First-principles data

## gas-phase dissociative electron attachment e⁻ + SnCl3(dmae) → SnCl2(dmae)⁻ + Cl, dmae: 2-dimethylaminoethoxo
PBE0-D3(BJ)//ωB97X-D3(BJ) results
remark: not checked against measurements
reaction threshold energy from thermochemistry at 0 K: 0.59 eV

## the gas-phase dissociative electron attachment e⁻ + PH2(NCO) → PH(NCO) + H⁻
ωB97M-V//ωB97X-D3(BJ) results
remark: not checked against measurements
reaction threshold energy from thermochemistry at 0 K: 2.48 eV

## gas-phase dissociative electron attachment e⁻ + Ir(allyl)(CO)3 → Ir(CO)3 + allyl⁻
B2GP-PLYP-D3(BJ)//ωB97X-D3(BJ) results
remark: not checked against measurements
reaction threshold energy from thermochemistry at 0 K: 2.59 eV

## the gas-phase dissociative ionization e⁻ + IrH2Cl → IrH2 + Cl⁺ + 2 e⁻
CCSD(T)//ωB97X-D3(BJ) results
remark: not checked against measurements
reaction threshold energy from thermochemistry at 0 K: 16.28 eV